Calculated properties

N12 O1 P6 Zn4 (space group I-43m), p-type carriers by HSE06 + SOC -> Seebeck coefficient at 300 K (doping 1e+18 per cm³) 737 μV/K, Seebeck coefficient at 300 K (doping 1e+19 per cm³) 538 μV/K, Seebeck coefficient at 300 K (doping 1e+20 per cm³) 341 μV/K, Seebeck coefficient at 300 K (doping 1e+21 per cm³) 147 μV/K
Mg1 O4 S1 (space group Cmcm), electrons in the conduction band by r2SCAN + SOC -> Seebeck coefficient at 300 K (doping 1e+18 per cm³) -404 μV/K, Seebeck coefficient at 300 K (doping 1e+19 per cm³) -213 μV/K, Seebeck coefficient at 300 K (doping 1e+20 per cm³) -68 μV/K
Ag2GeF6 (space group P21/c), holes by r2SCAN + SOC (remark: The holes are so heavy that they may hop rather than move in bands, which the calculation assumes) -> Seebeck coefficient at 300 K (doping 1e+18 per cm³) 798 μV/K, Seebeck coefficient at 300 K (doping 1e+19 per cm³) 600 μV/K, Seebeck coefficient at 300 K (doping 1e+20 per cm³) 402 μV/K, Seebeck coefficient at 300 K (doping 1e+21 per cm³) 207 μV/K
Ag(C4H4N2)(NO2) (space group C2/c), p-type carriers by HSE06 + SOC -> Seebeck coefficient at 300 K (doping 1e+18 per cm³) 641 μV/K, Seebeck coefficient at 300 K (doping 1e+19 per cm³) 443 μV/K, Seebeck coefficient at 300 K (doping 1e+20 per cm³) 249 μV/K, Seebeck coefficient at 300 K (doping 1e+21 per cm³) 79 μV/K
O6 Sr1 V2 (space group P-31m), p-type carriers by HSE06 + SOC -> Seebeck coefficient at 300 K (doping 1e+18 per cm³) 639 μV/K, Seebeck coefficient at 300 K (doping 1e+19 per cm³) 445 μV/K, Seebeck coefficient at 300 K (doping 1e+20 per cm³) 276 μV/K, Seebeck coefficient at 300 K (doping 1e+21 per cm³) 148 μV/K
parkerite-type Rh3Bi2S2, electrons in the conduction band by r2SCAN + SOC (remark: The undoped crystal's own electrons and holes change the coefficient by 10 μV/K or more up to 10²¹ per cm³ at 300 K, up to 10²¹ at 600 K and up to 10²¹ at 900 K, and the second set's often at heavier doping and lower temperature too. Those values, of which some even have their sign reversed, hang on the overlap, and on giving electrons and holes the same relaxation time. r2SCAN can close a real gap) -> Seebeck coefficient at 300 K (doping 1e+18 per cm³) 5 μV/K, Seebeck coefficient at 300 K (doping 1e+19 per cm³) 5 μV/K, Seebeck coefficient at 300 K (doping 1e+20 per cm³) 5 μV/K, Seebeck coefficient at 300 K (doping 1e+21 per cm³) 6 μV/K
Ag1 P1 Se1 (space group Pnma), p-type carriers by r2SCAN + SOC (remark: The undoped crystal's own electrons and holes change the coefficient by 10 μV/K or more up to 10²⁰ per cm³ at 300 K, up to 10²⁰ at 600 K and up to 10²¹ at 900 K, and the second set's often at heavier doping and lower temperature too. Those values, of which some even have their sign reversed, hang on the overlap, and on giving electrons and holes the same relaxation time. r2SCAN can close a real gap. HSE06 gives these bands a gap of 0.02 eV) -> Seebeck coefficient at 300 K (doping 1e+18 per cm³) -33 μV/K, Seebeck coefficient at 300 K (doping 1e+19 per cm³) -32 μV/K, Seebeck coefficient at 300 K (doping 1e+20 per cm³) -22 μV/K, Seebeck coefficient at 300 K (doping 1e+21 per cm³) 31 μV/K
I1 Sb1 Se1 (space group Pnma), electrons in the conduction band by r2SCAN + SOC -> Seebeck coefficient at 300 K (doping 1e+18 per cm³) -506 μV/K, Seebeck coefficient at 300 K (doping 1e+19 per cm³) -310 μV/K, Seebeck coefficient at 300 K (doping 1e+20 per cm³) -132 μV/K, Seebeck coefficient at 300 K (doping 1e+21 per cm³) -19 μV/K